SrPb2F6 (space group Immm), (110) surface, 10.1 Å film by mBEEF → ionization potential (IP) 7.05 eV
orthorhombic MoSeTe (space group Pnnm, no. 58), two-dimensional structure, 2 monolayers by HSE06+D3 → ionization potential (IP) 5.32 eV
(010) monoclinic Sn2Ge3Se4Te surface (space group Cm, no. 8), 4.1 Å thick film by r²SCAN → ionization potential (IP) 5.02 eV
Ag3BrI2 (space group Imm2), (100) surface, 11.3 Å film by GGA-PBEsol → ionization potential (IP) 5.77 eV
CaPb2Te3, thin (010)-oriented layer, around 10 angstroms thick, outermost calcium swapped out for zinc by WC → ionization potential (IP) 4.61 eV
(100) tetragonal Sr2HfSnO6 surface (space group I4/m, no. 87), 5.7 Å thick film by GGA-PBEsol → ionization potential (IP) 5.44 eV
(100) tetragonal Tl4InBr5 surface (space group I4/m, no. 87), 15.5 Å thick film by HSE → ionization potential (IP) 5.57 eV
ScAlO3, (010) film, about 8 Å thick (on the ordered crystal's own axes) by SOGGA → ionization potential (IP) 5.36 eV
(110) orthorhombic Ag2CdSiS2Se2 surface (space group Fmm2, no. 42), 11.3 Å thick film by r²SCAN → ionization potential (IP) 6.10 eV
Ba2Cu2HfS5 (space group C2/m), (010) surface, 7.8 Å film by r²SCAN → ionization potential (IP) 4.27 eV
monoclinic gallium tantalate (GaTaO4) (space group C2/m, no. 12), (100) surface, 12.0 Å thick film by r²SCAN → ionization potential (IP) 4.83 eV
InGa3Se4, two-dimensional structure by r2SCAN+rVV10 (remark: doubtful) → ionization potential (IP) 6.16 eV